Simulation summary

When orthorhombic Al3B5P8 (space group #25) is calculated with PET-MAD-S 1.6 (machine-learned potential) (remark: doubtful: it includes the strain energy of another functional's geometry), the formation energy from the elements is 0.10 eV/atom.
We ran SevenNet-l3i5 (machine-learned potential) on Zr4RuPt3Si4 (space group Pm) and found that its formation energy from the elements is -1.11 eV/atom.
We ran GGA-PBEsol on monoclinic Ga6P2AsSb3 (space group #6) and found that its formation energy from the elements is -0.19 eV/atom.
When laffittite (AgHgAsS3) is calculated with GGA-PBEsol, the formation energy from the elements is -0.16 eV/atom.
We ran LDA on orthorhombic KTiSSe (space group #25) and found that its formation energy from the elements is -1.08 eV/atom.
When Sc7GaN8 (space group P2/m) is calculated with PET-OMat-S (machine-learned potential), the formation energy from the elements is -1.71 eV/atom.
We ran SevenNet-l3i5 (machine-learned potential) on rhombohedral RuNiGe4 (space group #166) and found that its formation energy from the elements is -0.20 eV/atom.
We ran LDA on ZrI4 (space group P2/c) (remark: doubtful: it includes the strain energy of another functional's geometry) and found that its formation energy from the elements is -1.30 eV/atom. Experimentally, ZrI4 (phase not stated) has a formation enthalpy of -481.6 kJ/mol (298 K).
When MoWAl2N4 (space group P3m1) is calculated with revPBE (remark: doubtful: it includes the strain energy of another functional's geometry), the formation energy from the elements is -0.42 eV/atom.
We ran GGA-PBEsol on tetragonal Fe2PtPd (space group #139) and found that its formation energy from the elements is -0.13 eV/atom.
When orthorhombic HfNbTi2O8 (space group #47) is calculated with r²SCAN, the formation energy from the elements is -3.31 eV/atom.
We ran MACE-MPA-0 (machine-learned potential) on orthorhombic MnCoAs (space group #25) and found that its formation energy from the elements is -0.18 eV/atom.